DFT results

Formula	System	Theory	Remark	kt2 (electromechanical coupling) [%]
w-AlN:In with In at 33.3% of cation sites	(0001) film, equibiaxial strain +2%, one SQS realization, cell contents Al32In16N48	DFT (r2SCAN)	the same calculation in r2SCAN+rVV10 missed its lab check	8.5